Calculated properties

Task: estimate the PBEsol+DMFT result for rhombohedral Hf5Ti2N3 in R-3m.
Answer: largest local d moment surviving at long times in the paramagnet 0.191 μB, max. d-shell μ_inst 1.601 μB and mass enhancement factor 1.142

Task: estimate the DFT-PBEsol result for tetragonal Mn2FeIr2CoAl2 in P-4m2.
Answer: DOS within ~0.2 eV of EF 0.712 states/eV per atom, spin polarization near the Fermi level 95.49 %, Hill shear modulus 98.62 GPa, Young's modulus (Voigt–Reuss–Hill average) 258.7 GPa, second-order elastic constant C11 403.7 GPa and second-order elastic constant C12 86.39 GPa

Task: estimate the AM05 result for trigonal NaSrRhF6 in P312 (under biaxial strain of +2.4% in the (0001) plane, other dimensions fixed).
Answer: computed Eg (direct) 1.976 eV

Task: estimate the rev-vdW-DF2 result for hexagonal GeSSe in P63mc.
Answer: cell volume per atom 21 A^3/atom

Q: What does PET-OMAD-S (machine-learned potential) give for wurtzite-stannite Cu2ZnGeSe4 (+1.6% isotropic strain within the (100) plane)?
A: The strain energy Es is 3.879 meV atom⁻¹ and the mean in-plane stress σ∥ (positive = tensile) is 1.787 GPa.

Q: What does rVV10+U+SOC give for hexagonal Na3Ba3Sb2Bi in P-62m?
A: The effective mass of electrons is 0.14 m₀.

Q: What does DFT-PBEsol give for PdCu2Zn2 in R-3m (on the lattice of PdAu2Zn2)?
A: The DOS within ~0.2 eV of EF is 0.280 states/eV per atom.

Task: estimate the rVV10 result for triclinic C26H12F6P2S4 in P-1.
Answer: min. optical phonon freq. at Γ (imag. as negative) 17.88 cm⁻¹

Task: estimate the mBEEF result for tetragonal GdTe2 in P4/nmm (+2% axial strain along [001] at fixed cross-section).
Answer: total magnetic moment per atom 2.3 μB/atom

Task: estimate the r2SCAN+D3(BJ) result for orthorhombic TaSe5 in Cmcm (+0.5% isotropic strain within the (100) plane).
Answer: cell volume per atom 25 A^3/atom

Task: estimate the DFT-PBEsol result for tetragonal VCoGe in I4mm.
Answer: second-order elastic constant C13 178.0 GPa, second-order elastic constant C33 266.6 GPa, second-order elastic constant C44 101.4 GPa, Poisson's ratio (Hill) 0.339, polycrystalline longitudinal elastic wave velocity vl 6.058 km s⁻¹ and transverse sound velocity vt of the polycrystalline aggregate 2.990 km s⁻¹

Q: What does DFT-HSE06 give for rhombohedral SnGeS2 in R-3m?
A: The computed energy band gap is 0.0 eV.